Simulation summary

crystal & space group & theory & result & measured \\
\hline
ordered InSb0.125P0.875 & P3m1, trigonal & r2SCAN+rVV10 & mass per unit volume 4.92 g cm⁻³; formation energy with respect to competing phases 26 meV atom⁻¹; cohesive energy (E_coh) 3.36 eV/atom & - \\
WSi2N4 & P63/mmc, hexagonal & DFT (r2SCAN) & mass per unit volume 6.71 g cm⁻³; formation energy with respect to competing phases -74 meV atom⁻¹; cohesive energy (E_coh) 6.32 eV/atom & - \\
PbHf(BO3)2 & R-3, rhombohedral & DFT (r2SCAN) & mass per unit volume 6.80 g cm⁻³; formation energy with respect to competing phases -4 meV atom⁻¹; cohesive energy (E_coh) 6.59 eV/atom & - \\
iron(II) titanate & Cc, monoclinic & r2SCAN+U & mass per unit volume 4.79 g cm⁻³; formation energy with respect to competing phases 25 meV atom⁻¹ & FeTiO3 (ilmenite, R-3): density = 4.72 g/cm³ (from specific gravity) \\
Li2MgGe2Te2Se2 & R-3m, rhombohedral & r2SCAN+rVV10 & mass per unit volume 4.85 g cm⁻³; cohesive energy (E_coh) 3.30 eV/atom & - \\
Sc4SnS8 & C2/m, monoclinic & DFT (r2SCAN) & mass per unit volume 3.16 g cm⁻³; formation energy with respect to competing phases 35 meV atom⁻¹ & - \\
Ta7Ir6B8 & P6/m, hexagonal & DFT (r2SCAN) & mass per unit volume 16.67 g cm⁻³; formation energy with respect to competing phases 68 meV atom⁻¹; cohesive energy (E_coh) 7.75 eV/atom; density of states at the Fermi level 0.34 per eV per atom & - \\
Ba2AgO4 & I4/mmm, tetragonal & r2SCANh & mass per unit volume 6.61 g cm⁻³; formation energy with respect to competing phases 83 meV atom⁻¹ & - \\
Tl2SiF6 & Fm-3m & r2SCAN+rVV10 & mass per unit volume 6.31 g cm⁻³; formation energy with respect to competing phases 7 meV atom⁻¹; cohesive energy (E_coh) 4.51 eV/atom & density = 5.72 g/cm³ \\
defect chalcopyrite CdAl2Te4 & I-4, tetragonal & r2SCAN+rVV10 & mass per unit volume 4.97 g cm⁻³; formation energy with respect to competing phases -25 meV atom⁻¹; cohesive energy (E_coh) 3.24 eV/atom & density = 5.1 g/cm³ (defect chalcopyrite, structure assignment uncertain) \\
Au2SbAsTe2 & Cc, monoclinic & r2SCAN+rVV10 & mass per unit volume 9.00 g cm⁻³; formation energy with respect to competing phases 6 meV atom⁻¹; cohesive energy (E_coh) 3.16 eV/atom & - \\
ordered Hg0.5Cd0.5P2 & Pc, monoclinic & DFT (r2SCAN) & mass per unit volume 5.21 g cm⁻³; formation energy with respect to competing phases 11 meV atom⁻¹; cohesive energy (E_coh) 2.62 eV/atom & - \\
InSb2Se4Cl & C2/m, monoclinic & r2SCAN+rVV10 & mass per unit volume 5.66 g cm⁻³; formation energy with respect to competing phases 35 meV atom⁻¹; cohesive energy (E_coh) 3.08 eV/atom & - \\
Be9Si3N10 & Pm, monoclinic & r2SCAN+rVV10 & mass per unit volume 3.03 g cm⁻³; formation energy with respect to competing phases 35 meV atom⁻¹; cohesive energy (E_coh) 5.75 eV/atom & - \\
Lu2ZnS4 & P63mc & DFT (r2SCAN) & mass per unit volume 5.74 g cm⁻³; formation energy with respect to competing phases 22 meV atom⁻¹; cohesive energy (E_coh) 5.05 eV/atom & - \\
Zr2MoC3 & P63/mmc & DFT (r2SCAN) & mass per unit volume 7.12 g cm⁻³; cohesive energy (E_coh) 7.14 eV/atom; density of states at the Fermi level 0.224 per eV per atom & - \\
Cr3TiN4 & P-6m2 & DFT (r2SCAN) & mass per unit volume 6.44 g cm⁻³; formation energy with respect to competing phases 301 meV atom⁻¹; cohesive energy (E_coh) 5.12 eV/atom; density of states at the Fermi level 0.36 per eV per atom & - \\
ordered In0.8Ga0.2N & I-4, tetragonal & DFT (r2SCAN) & mass per unit volume 6.78 g cm⁻³; formation energy with respect to competing phases 28 meV atom⁻¹; cohesive energy (E_coh) 3.81 eV/atom & - \\
ZnGe2F6 & P-3, trigonal & DFT (r2SCAN) & mass per unit volume 3.51 g cm⁻³; formation energy with respect to competing phases 40 meV atom⁻¹; cohesive energy (E_coh) 3.93 eV/atom & - \\
CsB2AsO6 & Pna21 & DFT (r2SCAN) & mass per unit volume 3.46 g cm⁻³; formation energy with respect to competing phases 11 meV atom⁻¹; cohesive energy (E_coh) 5.42 eV/atom & - \\
CdTe3 & Cc, monoclinic & r2SCAN+rVV10 & mass per unit volume 6.36 g cm⁻³; cohesive energy (E_coh) 2.38 eV/atom & - \\
V2B2N2(BF4)F3 & P312, trigonal & r2SCAN+U+rVV10 & mass per unit volume 2.73 g cm⁻³; formation energy with respect to competing phases 33 meV atom⁻¹ & - \\
Ba4Ca2Sn9O24 & C2/m, monoclinic & DFT (r2SCAN) & mass per unit volume 5.75 g cm⁻³; formation energy with respect to competing phases 40 meV atom⁻¹; cohesive energy (E_coh) 5.11 eV/atom & - \\
chalcopyrite zinc silicon arsenide & - & r2SCAN+rVV10 & mass per unit volume 4.75 g cm⁻³; formation energy with respect to competing phases -111 meV atom⁻¹; cohesive energy (E_coh) 3.42 eV/atom & density = 4.7 g/cm³ (chalcopyrite) \\